{"formula": "Ga₂Al₂PAs₃", "sg": "P3m1", "case": "+1% strain applied along the [0001] axis", "xc": "PET-OMAD-S (machine-learned potential)", "mean atomic volume [A^3/atom]": 22.3}